{"compound": "a-HfO2 slab with 6.7 surface OH per nm²", "system": "1-hexene adsorbed, 1.19 nm² cell", "method": "rev-vdW-DF2//r2SCAN+rVV10", "remark": "not checked against measurements; one patch of a glass that a learned potential made", "molecular adsorption energy (negative if bound) [eV]": -0.73}
{"compound": "Ge (Fd-3m) with Te on 1.56% of the Ge sites (6.8×10²⁰ cm⁻³)", "system": "periodic array of neutral dopants, at the undoped r2SCAN lattice, no spin-orbit coupling, conduction band edge taken at L", "method": "LAK on r2SCAN geometries", "remark": "the same calculation in HSE06 missed its lab check; the sampled k-points may miss some valleys", "absorption-edge blueshift for the pristine host with as many added electrons and a uniform compensating background [eV]": 0.472, "m*_opt (undoped host + jellium, same electron concentration) [m_e]": 0.214, "Drude plasma frequency of the pristine host with the same electron concentration and a uniform compensating background [eV]": 2.97}
{"compound": "CH4 on bare low-quartz SiO2(0001) with siloxane bridges", "system": "coverage 0.70 per nm², intact", "method": "r2SCAN+rVV10", "q_ads (Bader, net) [e]": 0.00, "ΔE_vac on adsorption [eV]": 0.01}
{"compound": "gaseous Ta(SH)4", "system": "name: tetrakis(sulfanyl)tantalum", "method": "ωB97M-V without VV10//ωB97X-D3(BJ)", "dipole moment [D]": 1.27}
{"compound": "low-density non-crystalline InGaZnO4 (mass density 5.53 g/cm³)", "system": "In atom (with a share of the trapped electrons; neighbours O at 2.08, 2.18 and 2.18 Å; nearest metal In at 2.87 Å; 2.18 Å from the defect) at an O vacancy (charge 0; the missing O was bonded to 3 In and 1 Ga; nearest metals In at 2.2 Å, Ga at 2.2 Å, In at 2.4 Å, In at 2.8 Å and In at 3.0 Å)", "method": "HSE06 ΔSCF on r2SCAN geometries", "remark": "not checked against measurements; a learned potential made the glass", "In 3d chemical shift in binding energy, referenced to the average of all In sites in the defect-free film [eV]": 0.60}
{"compound": "β-Si3N4(0001) with 6.0 Si-H and 6.0 NH per nm²", "method": "HSE06//r2SCAN+rVV10", "remark": "a thin slab's edges, which may be those of its other face", "energy of the top of the valence band relative to the vacuum level [eV]": -5.73}
{"compound": "isolated Ne⁰–Al⁰ atom pair", "system": "lowest electronic state found, spin-unrestricted", "method": "scalar-relativistic r2SCAN", "⟨S²⟩ at 0.1 Å": 3.75, "⟨S²⟩ at 0.15 Å": 0.75, "⟨S²⟩ at 0.2 Å": 0.76, "⟨S²⟩ at 0.25 Å": 0.77, "⟨S²⟩ at 0.3 Å": 0.77, "⟨S²⟩ at 0.35 Å": 0.77}
{"compound": "isolated Na⁰–Sb⁰ atom pair", "system": "lowest electronic state found", "method": "scalar-relativistic r2SCAN", "energy separation of the two lowest-lying electronic configurations found at an internuclear distance of 1.3 Å [eV]": 0.38, "energy separation of the two lowest-lying electronic configurations found at an internuclear distance of 1.4 Å [eV]": 0.28, "energy separation of the two lowest-lying electronic configurations found at an internuclear distance of 1.5 Å [eV]": 0.15, "energy separation of the two lowest-lying electronic configurations found at an internuclear distance of 1.6 Å [eV]": 0.05, "energy separation of the two lowest-lying electronic configurations found at an internuclear distance of 1.8 Å [eV]": 0.55, "energy separation of the two lowest-lying electronic configurations found at an internuclear distance of 2 Å [eV]": 0.15}
{"compound": "gas-phase bond fission of GaOI yielding GaI + O", "method": "r2SCAN-D4//ωB97X-D3(BJ)", "remark": "not checked against measurements", "bond dissociation energy (BDE) at 0 K [eV]": 3.42}
{"compound": "single Mo atom adsorbed on monolayer MoSe2", "method": "r2SCAN+rVV10", "remark": "this method missed its lab check on barriers; functionals disagree on its spin", "E_d (hopping, easiest direction) [eV]": 0.139}
{"compound": "wurtzite-type AlN with strontium substituted on 25% and zirconium on 25% of the cation sites", "system": "stress-free, one quasi-random Al24Sr12Zr12N48 cell", "method": "r2SCAN+rVV10", "piezoelectrically stiffened longitudinal sound velocity along the c axis [km s⁻¹]": 6.18}
{"compound": "bare W(110)", "system": "reaction [C5H14NSi]* + AlMe3 → Me* + [C5H14NSi]AlMe2* (AlMe3 = trimethylaluminium) at a full inhibitor layer of (dimethylamino)trimethylsilane (bound by SiMe3(NMe2) → SiC5H14N* + ½ H2; 2.0 per nm²), 1.48 nm² cell", "method": "optB88-vdW//r2SCAN+rVV10", "remark": "not checked against measurements; other bonds change too", "energy of the adsorbed products relative to the separated reactants [eV]": -1.18}
{"compound": "pristine TiN(100)", "system": "reaction [C5H7O2]* + MoF6 → F* + [C5H7O2]MoF5* at a full inhibitor layer of acetylacetone (enol) (bound by Hacac → C5H7O2* + ½ H2; 3.4 per nm²), 1.78 nm² cell", "method": "r2SCAN+rVV10", "remark": "not checked against measurements; from a constrained structure, not a true saddle; its electronic state is in doubt; the adsorbed precursor is ionized, so this holds only at about one per cell", "barrier height measured from the adsorbed state [eV]": 2.84}
{"compound": "one Mo adatom on free-standing graphene with an alternating N,O rim-substituted divacancy (4 substituted sites)", "method": "r2SCAN+rVV10", "remark": "not checked against measurements; leaving the opening costs more", "E_b for penetration through the sheet, from the landing site [eV]": 0.14}
{"compound": "In–N bond cleavage in In(OH)2(H2O)-NHIn(OH)2(H2O) (a cluster model of InN) by OH⁻ in aqueous solution", "system": "3 further explicit waters, etchant at 1 mol/L, hydrolysis", "method": "PBE0-D3(BJ)/SMD//B3LYP-D4", "remark": "this method missed its lab check; includes the metal's uptake of water; the metal may hold too few waters; forms with a further bridge, which can be much lower, were left out", "ΔG_RC relative to isolated reactants (T = 25 °C) [kJ mol⁻¹]": -39.5, "G(TS) − ΣG(isolated reactants) for In–N bond cleavage at 25 °C [kJ mol⁻¹]": 10.5, "relative free energy of the product complex (PC) at 25 °C, with the sum of the isolated reactants set to zero [kJ mol⁻¹]": -42.0}
{"compound": "Mo native oxide, modeled as a-MoO3 with 4.1 OH/nm²", "system": "reaction O-H* + HfCl4 → O-HfCl3* + HCl at a full inhibitor layer of acetic acid (bound by AcOH + OH* → C2H3O2* + H2O; 4.1 per nm²), less one molecule per cell,, 1.46 nm² cell, gas at 10 Pa", "method": "transition-state theory on optB88-vdW//r2SCAN+rVV10", "remark": "not checked against measurements; a structure isn't fully relaxed; from a constrained structure, not a true saddle; one patch of a glass that a learned potential made; the reference layer relaxed to a lower form; the true top may be higher; with estimated vibrations", "log10 of the site-normalized net reaction rate in s⁻¹ at 150 °C, with competing channels neglected": 4.2, "log10 of the site-normalized net reaction rate in s⁻¹ at 250 °C, with competing channels neglected": 4.1, "log10 of the site-normalized net reaction rate in s⁻¹ at 350 °C, with competing channels neglected": 4.1}
{"compound": "pristine W(110) compared with an amorphous Si3N4 surface carrying 4.3 NH2 and 4.3 NH groups per nm²", "system": "initial uptake of bis(tert-butylimido)bis(dimethylamido)molybdenum after the inhibitor 3-hexyne (100 Pa; a layer with a one-molecule gap in each cell wherever it stays), precursor at 10 Pa", "method": "transition-state theory on rev-vdW-DF2//r2SCAN+rVV10 (no better than guessing on published processes)", "remark": "this method missed its lab check on sticking probabilities; first steps on ideal surfaces, not a film's selectivity; one patch of a glass that a learned potential made; the limits are for a further step that takes 1 s or no time; the slab has a lower form; this approach missed its lab check on selectivity; uptake on W(110) is rough", "lower limit of log10 r_uptake(W(110)) − log10 r_uptake(Si3N4) at 150 °C": -54.9, "lower limit of log10 r_uptake(W(110)) − log10 r_uptake(Si3N4) at 250 °C": -44.7, "lower limit of log10 r_uptake(W(110)) − log10 r_uptake(Si3N4) at 350 °C": -37.8, "maximum log10 ratio of uptake rates, W(110) over Si3N4, at 150 °C (upper bound)": -41.3, "maximum log10 ratio of uptake rates, W(110) over Si3N4, at 250 °C (upper bound)": -33.7, "maximum log10 ratio of uptake rates, W(110) over Si3N4, at 350 °C (upper bound)": -28.5}
{"compound": "perovskite SrTiO3 with 1 Ga for Ti and 1 Nb for Ti in 4 formula units", "system": "lowest arrangement found, stress-free, space group P4", "method": "r2SCAN+rVV10", "remark": "not checked against measurements", "average Sr–ligand bond length [Å]": 2.723, "min. Sr bond length [Å]": 2.630, "effective coordination number (ECoN) of Sr": 10.9, "maximum displacement d_max of Sr from its ideal site [Å]": 0.15, "average Nb–ligand bond length [Å]": 1.978, "min. Nb bond length [Å]": 1.954}
{"compound": "reaction Al(acac)(CH3)2* → Al(acac)(CH3)* + CH3* on Rh(111)", "system": "acac: acetylacetonate", "method": "harmonic transition-state theory on optB88-vdW//rev-vdW-DF2", "remark": "the same calculation in rev-vdW-DF2 missed its lab check on barriers", "log10 of the reverse rate constant in s⁻¹ at 300 °C, per site at unit coverages": 8.9, "log10 of the reaction probability per gas-surface collision at 300 °C": 0.0}
{"compound": "Pt2Mo-type VNi2", "space_group": "Immm", "method": "RPBE", "remark": "not checked against measurements", "ballistic conductance per unit area across the (001) plane [×10¹⁵ S/m²]": 0.602, "ballistic conductance per unit area across the (100) plane [×10¹⁵ S/m²]": 1.41, "ballistic conductance per unit area across the (010) plane [×10¹⁵ S/m²]": 1.14, "ballistic conductance per unit area across the (110) plane [×10¹⁵ S/m²]": 1.32, "ballistic conductance per unit area across the (101) plane [×10¹⁵ S/m²]": 1.35, "ballistic conductance per unit area across the (011) plane [×10¹⁵ S/m²]": 1.05}
{"compound": "Cl-terminated Si(111) (one Cl per top Si atom) with 3.5 Cl per nm² additionally adsorbed", "system": "removal of one surface atom as SiCl3(g), 1.15 nm² cell", "method": "r2SCAN+rVV10", "remark": "not checked against measurements; a rebuilt layer, which a real surface needn't reach; an upper bound", "removal energy at the easiest site found, with any ligands taken from the surface [eV]": 2.23}
{"compound": "the gas-phase dissociative electron attachment e⁻ + GeMe(OH)3 → Ge(OH)3⁻ + CH3", "method": "PBE0-D3(BJ)//ωB97X-D3(BJ)", "remark": "not checked against measurements", "0 K thermochemical limit for the reaction [eV]": 1.01}
{"compound": "zinc-blende aluminum arsenide", "system": "Sn_Al defect, charge +1", "method": "r2SCAN", "Sn self-force constant (same in all directions) [eV/Å²]": 11.3}
{"compound": "a-Ta2O5 slab with 4.7 surface OH per nm²", "system": "reaction O-H* + Ru(tmm)(CO)3 → O-Ru(CO)3(tmm·H)* (Ru(tmm)(CO)3 = tricarbonyl(trimethylenemethane)ruthenium), 1.27 nm² cell, gas at 10 Pa", "method": "transition-state theory on rev-vdW-DF2//r2SCAN+rVV10", "remark": "this method missed its lab check on sticking probabilities; a lower path may exist; one patch of a glass that a learned potential made; the product can fall back, so it assumes a further step that takes 1 s; the slab has a lower form", "log10 of the site-normalized net reaction rate in s⁻¹ at 150 °C, with competing channels neglected": -7.2, "log10 of the site-normalized net reaction rate in s⁻¹ at 250 °C, with competing channels neglected": -8.6, "log10 of the site-normalized net reaction rate in s⁻¹ at 350 °C, with competing channels neglected": -9.5, "log10 of the site-normalized net reaction rate in s⁻¹ at 450 °C, with competing channels neglected": -10.1}